Simulation summary

## CsNO2 (caesium nitrite) in P2_1
r²SCAN+rVV10 results
ρ: 3.83 g/cm3
formation energy with respect to competing phases: 3 meV per atom
cohesive energy (E_coh): 3.87 eV per atom
experiment: CsNO2 (cubic, Pm-3m): density = 3.5 g/cm³

## LuHfBO5 in C2/c
DFT-PBE results
calculated band gap: 4.13 eV

## YPt2Si2 in P4/nmm, compare: elements
DFT-PBEsol results
V0 (PBEsol): 16.88 Å³ per atom
PBEsol formation enthalpy ΔHf at 0 K: -1.155 eV per atom

## SiIF5 in Cm, compare: unasked
BEEF-vdW results
BEEF-vdW formation energy: -2.507 eV per atom
BEEF-vdW ensemble standard deviation of the formation energy: 0.171 eV per atom

## BaSnS2 in R-3m
r²SCAN+rVV10 results
net magnetization: 0.00 μB per atom

## BaCeO3 (barium cerium oxide) in R-3c, NM calculation
DFT-r2SCAN results
calculated direct gap Eg^dir: 2.66 eV
experiment: BaCeO3 (Pnma): optical gap = 3.1 eV (powder, onset of absorption edge, air-annealed, optical transmission)

## Mg2ZrBr6 in P3m1
DFT-r2SCAN results
ρ: 4.21 g/cm3
formation energy with respect to competing phases: 24 meV per atom
cohesive energy (E_coh): 3.52 eV per atom

## ZrNbI5 in P-1, element: Nb
r²SCAN+U+V (U and V by linear response) results
Eg (r2SCAN+U+V): 1.59 eV